{"formula": "CeLi2N2(10-11) surface", "sg": "P-3m1, No. 164", "case": "8.0 Å film", "xc": "PET-OMat-S (machine-learned potential)", "specific surface energy [J/m²]": 0.66}